First-principles data

α-Al2O3 (R-3c), Hf on Al's site, net spin 1 μB at charge 0 and 0 μB at charge -1
functional: HSE06 hybrid DFT
remark: one vibration describes it poorly; such values missed their lab check
HR factor, q = 0, starting at the q = -1 geometry: 51
accepting-mode phonon energy ħΩ for charge state 0, along the 0/-1 configuration coordinate: 43 meV
accepting-mode phonon energy ħΩ for charge state -1, along the 0/-1 configuration coordinate: 47 meV
FWHM at 0 K of the luminescence from hole capture by a centre of charge -1: 0.66 eV

alpha-quartz silica (No. 154), Mg_Si–H_i, net magnetization 0 μB (q = +1), 1 μB (q = 0), metastable geometry for q = +1
functional: HISS
remark: it has rearranged away from the named sites; a lower electronic state was found; one vibration describes it poorly; such values missed their lab check
HR factor, q = +1, starting at the q = 0 geometry: 72
accepting-mode phonon energy ħΩ for charge state +1, along the +1/0 configuration coordinate: 47 meV
HR factor, q = 0, starting at the q = +1 geometry: 210
accepting-mode phonon energy ħΩ for charge state 0, along the +1/0 configuration coordinate: 25 meV
spectral width of the emission at T = 0 K (e⁻ capture, initial q = +1): 0.94 eV

diamond cubic Si (Fd-3m), interstitial Au, net spin 0 μB at charge +1 and 1 μB at charge 0
functional: HSE06 hybrid DFT
remark: one charge is never the lowest (negative U); one vibration describes it poorly; such values missed their lab check
HR factor, q = +1, starting at the q = 0 geometry: 20
accepting-mode phonon energy ħΩ for charge state +1, along the +1/0 configuration coordinate: 6 meV
accepting-mode phonon energy ħΩ for charge state 0, along the +1/0 configuration coordinate: 8 meV

wurtzite GaN (P63mc), Sc on Ga's site next to a vacancy of N, net spin 0 μB at charge +3 and 1 μB at charge +2, in a metastable form at charge +2
functional: HSE06 hybrid DFT
remark: the pair isn't bound at some charges; one vibration describes it poorly; such values missed their lab check
HR factor, q = +3, starting at the q = +2 geometry: 32
accepting-mode phonon energy ħΩ for charge state +3, along the +3/+2 configuration coordinate: 27 meV
HR factor, q = +2, starting at the q = +3 geometry: 44
accepting-mode phonon energy ħΩ for charge state +2, along the +3/+2 configuration coordinate: 22 meV
spectral width of the emission at T = 0 K (e⁻ capture, initial q = +3): 0.34 eV

InGaZnO4 (IGZO) (No. 10), Se_O defect, cation-ordered model, O sublattice site surrounded by 1 Ga + 3 In at 2.15 Å on average, spin moment 0 μB at charge +6 and 1 μB at charge +5, higher-energy local minimum at charge +6
functional: r2SCAN meta-GGA
remark: it has rearranged away from the named sites; the same atoms are lower as another defect; one charge is never the lowest (negative U); an unsure charge correction; one vibration describes it poorly; one charge would lose its carrier to a band; from an extrapolated curve; such values missed their lab check
HR factor, q = +6, starting at the q = +5 geometry: 52
HR factor, q = +5, starting at the q = +6 geometry: 83

β-silicon nitride, H_i defect, net magnetization 1 μB (q = 0), 0 μB (q = -1), metastable geometry for q = -1
functional: r2SCAN meta-GGA
remark: one charge is never the lowest (negative U); one vibration describes it poorly; such values missed their lab check
HR factor, q = 0, starting at the q = -1 geometry: 34
accepting-mode phonon energy ħΩ for charge state 0, along the 0/-1 configuration coordinate: 52 meV
HR factor, q = -1, starting at the q = 0 geometry: 16
accepting-mode phonon energy ħΩ for charge state -1, along the 0/-1 configuration coordinate: 94 meV
spectral width of the emission at T = 0 K (e⁻ capture, initial q = 0): 0.44 eV

monoclinic hafnium oxide (No. 14), Os_Hf defect, spin state with total moment 0 μB for defect charge -2 and 1 μB for defect charge -3
functional: r2SCAN meta-GGA
remark: a lower electronic state was found; one charge is never the lowest (negative U); one vibration describes it poorly; from an extrapolated curve; such values missed their lab check
HR factor, q = -3, starting at the q = -2 geometry: 120

4H-silicon carbide (No. 186), Be_C defect, cubic-like C lattice site (k), N↑ − N↓ = 2 at charge +2 and 3 at charge +1 (moments in μB), local-minimum but not lowest-energy structure at charge +2
functional: HISS
remark: it has rearranged away from the named sites; one charge is never the lowest (negative U); one vibration describes it poorly; such values missed their lab check
HR factor, q = +2, starting at the q = +1 geometry: 21
accepting-mode phonon energy ħΩ for charge state +2, along the +2/+1 configuration coordinate: 51 meV
HR factor, q = +1, starting at the q = +2 geometry: 18
accepting-mode phonon energy ħΩ for charge state +1, along the +2/+1 configuration coordinate: 76 meV
spectral width of the emission at T = 0 K (e⁻ capture, initial q = +2): 0.30 eV

zinc-blende gallium arsenide, Ni_i defect, net magnetization 1 μB (q = +1), 0 μB (q = 0), metastable geometry for q = 0
functional: HSE06 hybrid DFT
remark: one vibration describes it poorly; such values missed their lab check
HR factor, q = +1, starting at the q = 0 geometry: 18
accepting-mode phonon energy ħΩ for charge state +1, along the +1/0 configuration coordinate: 12 meV
HR factor, q = 0, starting at the q = +1 geometry: 66
accepting-mode phonon energy ħΩ for charge state 0, along the +1/0 configuration coordinate: 9 meV

zincite (zinc oxide), Va_O–H_i, net magnetization 0 μB (q = +3), 1 μB (q = +2), metastable geometry for q = +3
functional: DD-r2SCAN
remark: one charge is never the lowest (negative U); the pair isn't bound at some charges; one vibration describes it poorly; from an extrapolated curve; such values missed their lab check
HR factor, q = +2, starting at the q = +3 geometry: 59

β-gallium oxide (No. 12), Va_O–H_i, 3-fold Ga-coordinated O site, mean distance 1.91 Å, total magnetic moment 0 μB for q = +3 and 1 μB for q = +2, metastable configuration for q = +3
functional: DD-r2SCAN
remark: it has rearranged away from the named sites; one charge is never the lowest (negative U); the pair isn't bound at some charges; one vibration describes it poorly; from an extrapolated curve; such values missed their lab check
HR factor, q = +2, starting at the q = +3 geometry: 57

MgO (Fm-3m), S on O's site, net spin 0 μB at charge +4 and 1 μB at charge +3
functional: HSE06 hybrid DFT
remark: one charge is never the lowest (negative U); an unsure charge correction; one vibration describes it poorly; from an extrapolated curve; such values missed their lab check
HR factor, q = +4, starting at the q = +3 geometry: 69